Computed values

HSE12 gives a CsGeTaS$_{5}$(100) slab (P$\bar{1}$, #2) (film 13.2 angstroms in thickness) an ionization energy of 6.1 eV.
HSE06 gives La$_{2}$Ni$_{3}$Pd$_{3}$Au (Cm, #8) (remark: doubtful: the cell and its end members may not have kept one structure) an enthalpy of mixing ΔH$_{mix}$ from the Fmmm end members La$_{2}$Ni$_{3}$Pd$_{4}$ and La$_{2}$Ni$_{3}$Au$_{4}$ of -12.67 meV/atom.
r2SCAN-L predicts that a neutral Ti vacancy in Ti2TaNbC4 (I4/mmm) (32-atom cell, from the pure elements) (remark: doubtful: it includes the strain energy of another functional's geometry) has an E$_{f}$ of 6.1 eV.
PBEsol predicts that an YWO$_{4}$(010) slab (Cmmm, #65) (film 6.9 angstroms in thickness) has a work function φ of 3.9 eV.
HSE06+D3 predicts that a sheet of Hf3TiS2Se6 (C2/m) (1 layer) has a computed smallest direct gap of 1.010 eV.
HSE06 predicts that a neutral Zn vacancy defect in TiRuZn (I4mm, #107) (27 atoms/cell) has a computed width of the largest electronic gap close to E$_{F}$ of 0.443 eV and a computed occupied-unoccupied gap of 0.000 eV.
r2SCAN+rVV10 predicts that a Si-for-C substitution (next to 3 Nb and 3 V) in TaNb$_{4}$VC$_{3}$ (P3m1, #156) (1-in-12 replacement) has a DOS within ~0.4 eV of E$_{F}$ of 0.466 states/eV per atom.
PBEsol gives a Zr-for-La substitution in CaLa$_{2}$Ag$_{6}$ (P6/mmm, #191) (1-in-6 replacement) a substitutional energy of 1.1 eV.
r2SCAN+SOC predicts that a ThPt$_{2}$B$_{2}$C(100) slab (I4/mmm, #139) (film 7.6 angstroms in thickness) (remark: doubtful: it includes the strain energy of another functional's geometry) has a surface energy σ of 2.2 J/m^2.
HSE06 predicts that Ca$_{2}$RuSi$_{2}$ (C2/m, #12) has a computed band-gap energy of 0.0 eV.
MS0 gives an Au$_{3}$Sn$_{2}$Bi(010) slab (P2$_{1}$/m, #11) (film 8.4 angstroms in thickness) a DOS within ~0.2 eV of E$_{F}$ of 0.423 states/eV per atom.
r²SCAN predicts that a neutral Al vacancy defect in Mg$_{3}$ZnAl$_{3}$Ge$_{2}$ (P31m, #157) (27 atoms/cell) has a DOS within ~0.4 eV of E$_{F}$ of 0.248 states/eV per atom.
PBEsol gives Fe substituting for Pt in Hf6PtBi (Pm-3) (1 in 4) a DOS within ~0.4 eV of E$_{F}$ of 0.969 states/eV per atom, a spin polarization around the Fermi energy of -8.03 %, a total magnetic moment per cell of 1.031 μB and a largest local magnetic moment (spin contribution) of 1.619 μB.
optPBE-vdW predicts that a Ge-for-Bi substitution in a sheet of SrBiSe$_{2}$F (1-in-4 replacement) (remark: doubtful) has a total magnetic moment per cell of 0.122 μB and a largest local magnetic moment (spin contribution) of 0.026 μB.
WC predicts that LiAg$_{3}$Cl$_{4}$ (I$\bar{4}$2m, #121) has a directionally averaged hole effective mass (harmonic mean) of 1.304 m0.
r²SCAN predicts that an ordered Ba$_{0.5}$Sr$_{0.5}$RuO$_{3}$(100) slab (I$\bar{4}$2m, #121) (film 8.3 angstroms in thickness) has a surface energy σ of 1.3 J/m^2.
r2SCAN+D3(BJ) predicts that a neutral In vacancy defect (site 4 of 6) in In$_{6}$AlP$_{6}$As (R3m, #160) (42-atom simulation cell, with respect to the elemental phases) (remark: doubtful: it includes the strain energy of another functional's geometry) has an E$_{f}$ of 4.7 eV.
r²SCAN predicts that TiTaMn$_{4}$ (F$\bar{4}$3m, #216) (remark: doubtful) has an a-axis length of 6.832 Å.
r²SCAN predicts that CaNi2Cu4 (I4/mmm) has a formation energy per atom of 0.0 eV atom⁻¹.
r2SCAN+rVV10 gives a Hf$_{3}$Pd$_{2}$NiGaAl$_{2}$(010) slab (Amm2, #38) (film 6.1 angstroms in thickness) a DOS within ~0.2 eV of E$_{F}$ of 0.780 states/eV per atom.
rMS-RPBEl gives a RhPd$_{5}$(010) slab (Cmmm, #65) (film 17.4 angstroms in thickness) a work function φ of 4.8 eV.
AM05 gives a TaNbMoP$_{3}$(010) slab (Cm, #8) (film 4.9 angstroms in thickness) (remark: doubtful: it includes the strain energy of another functional's geometry) a surface energy σ of 2.5 J/m^2.
HISS gives Pt$_{4}$In (Imma, #74) a DOS within ~0.2 eV of E$_{F}$ of 0.461 states/eV per atom.
optB86b-vdW gives a (110) slab of V$_{2}$MoMn (slab thickness of about 8 Å) a DOS within ~0.2 eV of E$_{F}$ of 1.095 states/eV per atom.
HSE06 predicts that a Mg-for-Na substitution (site 1 of 2) in KNa$_{2}$LaCl$_{6}$ (R3, #146) (1-in-6 replacement) (remark: doubtful: it includes the strain energy of another functional's geometry) has a substitutional energy of 2.2 eV.
HSEsol gives a SbAs$_{2}$Se$_{6}$(110) slab (C2/c, #15) (film 15.8 angstroms in thickness) (remark: doubtful: it includes the strain energy of another functional's geometry) a surface energy σ of 0.1 J/m^2.
r2SCAN+SOC predicts that an Y$_{3}$Ag$_{2}$Al(10$\bar{1}$0) slab (P$\bar{3}$m1, #164) (film 4.4 angstroms in thickness) has a surface energy σ of 1.2 J/m^2.
HSE06 predicts that Zr$_{2}$Pt$_{3}$Si$_{4}$ (Cmce, #64) has a computed band-gap energy of 0.0 eV.
HSE06 predicts that the (11-20) surface of AuGaS2 (R-3m) (5.4 Å film) (remark: doubtful: the cell's symmetry or starting geometry may have kept it from a lower structure) has an ionization energy of 6.5 eV.
r²SCAN gives an ordered Ag$_{2}$Te$_{0.5}$Se$_{2.5}$(110) slab (I4/m, #87) (film 12.3 angstroms in thickness) a work function φ of 5.0 eV.
PBEsol predicts that a NiAgCu$_{5}$(11$\bar{2}$0) slab (R3m, #160) (film 5.2 angstroms in thickness) has a surface energy σ of 1.8 J/m^2.
r²SCAN gives a Ru-for-Pd substitution in L12 PdCu$_{3}$ (1-in-8 replacement) a DOS within ~0.4 eV of E$_{F}$ of 0.480 states/eV per atom.